DFT results

We ran r2SCAN+rVV10 on Sr2AuSb(110) (Fm-3m) (13.7 Å film) and found that its surface energy σ is 0.70 J m-2.

When a neutral Mg vacancy (site 3 of 3) in CaMg6ZnO8 (P4/mmm) (32-atom cell) is calculated with DFT-r2SCAN, the mean radial shift ⟨Δr⟩ of the defect's first neighbours (negative if inward) is 0.149 angstrom and the maximum host-atom displacement is 0.279 angstrom.

When Zr3Co3Zn2Hg (Amm2) is calculated with DFT (LDA), the magnetic moment is 0.00 μ_B/atom.

We ran BEEF-vdW on Al substituting for Ga in LaPd2Ga (R-3m) (1 in 8) and found that its D(E) averaged from about 0.4 eV below to about 0.4 eV above EF is 0.595 states/eV per atom.

We ran DFT-HSE06 on Sn replacing Pt (Sn_Pt) in PtSi2 (Pnnm) (1 in 8) and found that its D(E) averaged from about 0.4 eV below to about 0.4 eV above EF is 0.205 states/eV per atom.

When Na3GaF6 (R-3) is calculated with DD-RSH-CAM, the computed widest band gap in the vicinity of the Fermi level is 13.68 eV and the computed highest occupied to lowest unoccupied eigenvalue gap is 13.68 eV.

We ran DFT-PBEsol on a neutral In-on-Al antisite defect (In_Al) (site 1 of 3) in Sc6InAl5 (Immm) (24-atom cell) and found that its D(E) averaged from about 0.4 eV below to about 0.4 eV above EF is 0.561 states/eV per atom.

When Ti5Te4(110) (I4/m) (7.1 Å film) is calculated with MACE-MPA-0 (machine-learned potential), the surface energy σ is 0.45 J m-2.

We ran DFT-r2SCAN on Mg2RuGa(10-10) (P63/mmc) (3.7 Å film) and found that its surface energy σ is 1.27 J m-2.

When DyCo2Ge2 (I4/mmm) is calculated with DFT-PBEsol, the cell volume per atom is 15.3 Å³ per atom.

When In replacing Si (In_Si) (6-fold site) in HfGe2Si3N8 (C2/m) (1 in 6) is calculated with MS1 (remark: doubtful), the net magnetic moment of the simulation cell (spin only) is 1 μB and the largest local spin magnetic moment μ_spin is 0.138 μB.

We ran DFT-HSE06 on TaNi5(100) (C2/m) (3.8 Å film) (remark: doubtful: it includes the strain energy of another functional's geometry) and found that its surface energy σ is 2.41 J m-2.

We ran optB88-vdW on a neutral As-on-Os antisite in LaOs4As12 (Im-3) (34-atom cell) and found that its D(E) averaged from about 0.4 eV below to about 0.4 eV above EF is 0.210 states/eV per atom.

When KCrSeTe (R3m) is calculated with DFT-r2SCAN (remark: doubtful), the mh* (harmonic average over directions) is 0.446 m₀.

We ran TPSS on Hf4Ti3CN6 (R3m) and found that its D(E) averaged from about 0.4 eV below to about 0.4 eV above EF is 0.342 states/eV per atom.

When a sheet of ScOI (C2/m) (2 layers) is calculated with LAK, the electron affinity χ is 3.52 eV.

We ran SCAN on a sheet of InTe and found that its ionisation energy is 5.57 eV.

We ran MACE-MPA-0 (machine-learned potential) on Zr3RhCu2Al3 (P-62m) and found that its elastic stiffness coefficient c44 is 73.11 GPa, its Poisson's ratio (Voigt–Reuss–Hill average) is 0.297, its polycrystalline P-wave velocity is 5.409 km/s, its transverse acoustic velocity vT in polycrystalline form is 2.906 km/s and its Debye temperature ΘD from the average sound velocity is 374.4 K.

When orthorhombic EuF3 is calculated with DFT-HSE06, the computed highest occupied to lowest unoccupied eigenvalue gap is 4.998 eV and the largest local spin magnetic moment μ_spin is 5.948 μB.

We ran DFT-r2SCAN on TaNb3Fe8 (R3m) and found that its lattice constant a is 4.868 angstrom and its cell length c is 23.84 angstrom.

We ran DFT (LDA) on a neutral Al-on-Ge antisite defect (Al_Ge) in La2AlGe2 (P4/mbm) (30-atom cell) and found that its D(E) averaged from about 0.4 eV below to about 0.4 eV above EF is 0.432 states/eV per atom.

When Te replacing P (Te_P) in Ni5ZnP (P4/mmm) (1 in 4) is calculated with DFT-HSE06, the D(E) averaged from about 0.4 eV below to about 0.4 eV above EF is 0.476 states/eV per atom.

We ran BEEF-vdW on Ta2CN(11-20) (P-6m2) (8.9 Å film) (remark: doubtful: it includes the strain energy of another functional's geometry) and found that its surface energy σ is 2.86 J m-2.

We ran DFT-PBEsol on YPd2Si(100) (Pnma) (7.3 Å film) and found that its D(E) averaged from about 0.2 eV below to about 0.2 eV above EF is 0.812 states/eV per atom.